| crystal | symmetry | case | theory | remark | workfunction [eV] |
|---|---|---|---|---|---|
| SnPd4Sc2Mg | #166 | (11-20) face, 4.6 Å thin film | vdW-DF2 | - | 4.05 |
| W4Ta | #87 | (100) face, 10.7 Å thin film | r2SCAN meta-GGA | - | 4.37 |
| RhMo4V5 | #123 | (110) face, 6.4 Å thin film | r2SCAN meta-GGA | - | 4.77 |
| Al3Ru5Ti2 | #10 | (110) face, 11.1 Å thin film | r2SCAN meta-GGA | - | 3.76 |
| CuAsSe | #62 | (100) face, 11.6 Å thin film | vdW-DF2 | doubtful | 4.65 |
| Ga2PtMgSr | #44 | (100) face, 4.4 Å thin film | rev-vdW-DF2 | - | 2.92 |
| Mn6Ge2P | #189 | (10-10) face, 5.5 Å thin film | r2SCAN meta-GGA | - | 4.30 |
| SnFe3Hf2 | #194 | (10-10) face, 4.4 Å thin film | HSE06 hybrid DFT | doubtful | 3.81 |
| Mg3Au2Ag2 | R-3m | (0001) surface, 20.1 Å film | DFT-LDA | - | 3.95 |
| AgIr2Mg3 | #123 | (110) face, 11.2 Å thin film | HSE06 hybrid DFT | - | 4.34 |
| ordered Hf0.25Zr0.5Ti0.25N | #12 | (010) face, 4.7 Å thin film | r2SCAN meta-GGA | - | 3.16 |
| Ca5Sr4Ba4 | #87 | (100) face, 14.8 Å thin film | vdW-DF2 | - | 2.71 |
| Zn2Au2Pd5 | #12 | (010) face, 4.0 Å thin film | r2SCAN meta-GGA | - | 5.04 |
| Ag2Sr2Ge | #15 | (010) face, 11.9 Å thin film | HSE06 hybrid DFT | - | 2.95 |
| AlHf2Si2 | #71 | (100) face, 5.7 Å thin film | DFT (PBEsol) | - | 4.40 |
| Co8Mo | #139 | (001) face, 7.0 Å thin film | rev-vdW-DF2 | doubtful | 4.89 |
| nickel(II) telluride (NiTe) | #160 | nanosheet, number of layers: 2 | HSE06+D3(BJ) | - | 4.93 |
| Ag3Pd | #59 | (100) face, 7.0 Å thin film | TASK | doubtful | 4.02 |
| Ta5Te2 | - | Nb substituting for Ta (next to 13 Ta and 1 Te) in a sheet, 1 of 20 replaced | DFT (PBEsol) | - | 3.79 |
| ordered ScTa0.5Nb0.5Ge | #115 | (001) face, 14.7 Å thin film | DFT (PBEsol) | - | 2.73 |
| NiIr2Ca2 | #71 | (100) face, 6.5 Å thin film | DFT-LDA | - | 3.09 |
| Pd3Hf | #166 | (0001) face, 18.3 Å thin film | r²SCAN+D3(BJ) | doubtful | 4.84 |
| Al4Nb2La | #139 | (100) face, 10.5 Å thin film | SG4 | - | 4.17 |
| Zn5Co2La | - | slab cut parallel to the (010) plane, thickness: approx. 7 Å, indexing: ordered cell, substitution: Ga for outermost Zn | HSE06 hybrid DFT | - | 3.99 |
| Pt3CoFe2 | #65 | (010) face, 11.4 Å thin film | r2SCAN meta-GGA | - | 4.84 |
| CuInSn | - | (101) film, about 11 Å thick ({111} on the underlying cubic axes), with Pd for the outermost In | v2-sregTM | - | 4.43 |
| Ru2CsAs2 | #139 | (101) face, 7.7 Å thin film | MGGAC | - | 3.95 |
| PtRhGe2 | #31 | (010) face, 11.1 Å thin film | r2SCAN meta-GGA | - | 4.80 |
| Zr2HfC3 | #139 | (110) face, 9.3 Å thin film | DFT-LDA | - | 4.28 |
| Zn4RuLa2 | #129 | (100) face, 10.6 Å thin film | optPBE-vdW | - | 3.89 |
| Fe2Ge | #139 | (001) face, 11.6 Å thin film | HISS | - | 3.84 |
| SnAsTe3 | - | Al substituting for As in a sheet, 1 of 7 replaced | r2SCAN meta-GGA | - | 5.00 |